Computed values

1. 5-monolayer WS$_{2}$ film with AbA CaC AbA CaC AbA stacking order, sites lettered from the bottom, anions in capitals: HSE06 on r2SCAN+rVV10 geometries (remark: not checked against measurements) conduction band minimum at K relative to the top vacuum level -3.851 eV, fraction of the CBM state localized on layer 1 from the bottom 0.00 %, fraction of the CBM state localized on layer 2 from the bottom 50 %, fraction of the CBM state localized on layer 3 from the bottom 0.00 %, fraction of the CBM state localized on layer 4 from the bottom 50 %, fraction of the CBM state localized on layer 5 from the bottom 0.00 %
2. 5-layer stack of WSe2 in AbA BcB CaC AbA CaC stacking, sites lettered from the bottom, anions in capitals: HSE06 on r2SCAN+rVV10 geometries (remark: not checked against measurements) E$_{CBM}$ at wave vector 0.56 × ΓK w.r.t. the vacuum above the top surface -3.610 eV, fraction of the CBM state localized on layer 1 from the bottom 22 %, fraction of the CBM state localized on layer 2 from the bottom 37 %, fraction of the CBM state localized on layer 3 from the bottom 27 %, fraction of the CBM state localized on layer 4 from the bottom 11 %, fraction of the CBM state localized on layer 5 from the bottom 4 %
3. 5-layer stack of BN in Ab Ca Ab Ca Ab stacking, sites lettered from the bottom, anions in capitals: HSE06 on r2SCAN+rVV10 geometries (remark: not checked against measurements) CBM at M vs. vacuum (top surface) -0.853 eV, fraction of the CBM state localized on layer 1 from the bottom 7 %, fraction of the CBM state localized on layer 2 from the bottom 20 %, fraction of the CBM state localized on layer 3 from the bottom 45 %, fraction of the CBM state localized on layer 4 from the bottom 20 %, fraction of the CBM state localized on layer 5 from the bottom 7 %
4. a 5-layer stack of MoS2 in AbA BcB AbA BaB CbC stacking, sites lettered from the bottom, anions in capitals: HSE06 on r2SCAN+rVV10 geometries (remark: not checked against measurements) conduction band minimum at K relative to the top vacuum level -4.214 eV, fraction of the CBM state localized on layer 1 from the bottom 0.00 %, fraction of the CBM state localized on layer 2 from the bottom 0.00 %, fraction of the CBM state localized on layer 3 from the bottom 0.00 %, fraction of the CBM state localized on layer 4 from the bottom 0.00 %, fraction of the CBM state localized on layer 5 from the bottom 100 %